DFT results

r2SCAN+rVV10 predicts that Ir_2 cluster adsorbed on bare tetragonal W2N(001) adopting the β-Mo2N structure (best structure found, including reacted configurations) (remark: this method missed its lab check; it reacts with the surface, and a lower structure may well be missing; the slab's magnetism may be an artefact; the surface is metastable, as it has a lower form) has an energy gain per atom on clustering of isolated adatoms (positive if clustering is favourable) of 0.01 eV, an energy per atom relative to the bulk metal of -0.17 eV and a mean adsorption energy per atom relative to free atoms (positive = exothermic) of 7.75 eV.
rev-vdW-DF2 predicts that a 2-atom In cluster on α-cristobalite SiO2(101) with 4.9 single silanols per nm² (lowest form found, unreacted with the surface) (remark: the same calculation in r2SCAN+rVV10 missed its lab check) has an energy gain per atom on clustering of isolated adatoms (positive if clustering is favourable) of 0.37 eV, a detachment energy of one atom to an isolated adatom of 0.74 eV and a mean adsorption energy per atom relative to free atoms (positive = exothermic) of 0.98 eV.
HSE06+D3(BJ)//r2SCAN+rVV10 gives a 6-atom ruthenium nucleus on the surface of monolayer WS2 (most favorable adsorption geometry found, cluster unreacted with the surface) (remark: the same calculation in r2SCAN+rVV10 missed its lab check; its magnetic state differs between methods) an energy gain per atom on clustering of isolated adatoms (positive if clustering is favourable) of 1.13 eV and a mean adsorption energy per atom relative to free atoms (positive = exothermic) of 3.58 eV.
r2SCAN+rVV10 predicts that a 3-atom Sn cluster on Si(111), with one H on each top Si atom (lowest form found, unreacted with the surface) (remark: this method missed its lab check; rests on an intact structure that is metastable against reacting with the surface) has an energy gain per atom on clustering of isolated adatoms (positive if clustering is favourable) of 1.27 eV, a detachment energy of one atom to an isolated adatom of 2.24 eV and a mean adsorption energy per atom relative to free atoms (positive = exothermic) of 2.07 eV.